First-principles data

Within TASK on r²SCAN geometries, SiGe (space group F-43m) doped with 3.7×10²⁰ cm⁻³ In occupying 1.56% of the Si sublattice (periodically doped ordered alloy, neutral impurities, r2SCAN cell parameters from before doping, excluding SOC) (remark: not checked against measurements) is found to have a hole Fermi energy E_v − E_F of the undoped host at equal hole density in the rigid-band approximation of 0.213 eV and a N(E_F) of the undoped host with rigid bands at the same hole concentration of 2.7e+21 per eV per cm³.

GaAs (space group F-43m) doped with 6.9×10²⁰ cm⁻³ Mg occupying 3.12% of the Ga sublattice (periodically repeated neutral dopants, lattice constants fixed at the undoped r2SCAN values, no SOC) was studied in DFT-r2SCAN (remark: not checked against measurements), where its hole Fermi energy E_v − E_F of the undoped host at equal hole density in the rigid-band approximation equals 0.225 eV and its N(E_F) of the undoped host with rigid bands at the same hole concentration equals 4.7e+21 per eV per cm³.

the Fd-3m silicon host with aluminum impurities at 3.12% occupancy of the Si site (1.5×10²¹ cm⁻³) (periodically repeated neutral dopants, lattice constants fixed at the undoped r2SCAN values, no SOC) was studied in DFT-r2SCAN (remark: not checked against measurements), where its penetration of the Fermi level into the valence band of the impurity-free host with as many holes in a uniform negative background equals 0.394 eV.

Within LAK on r²SCAN+rVV10 geometries, W-site-doped 2H-WSe2 (P63/mmc) with an atomic ratio V/(W + V) of 2% (3.2×10²⁰ cm⁻³) (neutral dopants periodically arranged in the layered bulk, cell fixed to the undoped r2SCAN+rVV10 one, spin-orbit interaction omitted) (remark: not checked against measurements) is found to have a hole Fermi energy E_v − E_F of the undoped host at equal hole density in the rigid-band approximation of 0.207 eV and a N(E_F) of the undoped host with rigid bands at the same hole concentration of 2.4e+21 per eV per cm³.

Within DFT-r2SCAN, Si3Ge (P-4m2) with Ga on 3.12% of the Ge sites (3.8×10²⁰ cm⁻³) (ordered alloy, periodic array of neutral dopants, at the undoped r2SCAN lattice, no spin-orbit coupling) (remark: not checked against measurements) is found to have a hole Fermi energy E_v − E_F of the undoped host at equal hole density in the rigid-band approximation of 0.187 eV and a N(E_F) of the undoped host with rigid bands at the same hole concentration of 3.4e+21 per eV per cm³.

Within DFT-r2SCAN, 4H-SiC (P63mc) with a substitutional Ga concentration of 1.0×10²¹/cm³ (2.08% of Si lattice sites) (dopants: neutral and periodic, site: hexagonal, neighbors: 4 C, lattice: undoped r2SCAN, site symmetry: 3m, SOC: off) (remark: not checked against measurements; another form is close in energy, and other methods may prefer it) is found to have a Fermi level position below the valence band maximum of 0.140 eV and a height of the conduction-band minimum (CBM) above the Fermi energy of 2.735 eV.

Within LAK on r²SCAN geometries, InAs (space group F-43m) doped with 5.6×10²⁰ cm⁻³ Si occupying 3.12% of the As sublattice (regular array of uncharged dopant atoms, r2SCAN+rVV10-optimized cell of the undoped host, spin-orbit effects omitted) (remark: not checked against measurements) is found to have a Fermi level position below the valence band maximum of 0.165 eV and a height of the conduction-band minimum (CBM) above the Fermi energy of 0.751 eV.

SiGe (space group F-43m) doped with 2.2×10²⁰ cm⁻³ Al occupying 0.926% of the Si sublattice (periodically doped ordered alloy, neutral impurities, r2SCAN cell parameters from before doping, excluding SOC) was studied in TASK on r²SCAN geometries (remark: not checked against measurements), where its penetration of the Fermi level into the valence band of the impurity-free host with as many holes in a uniform negative background equals 0.153 eV.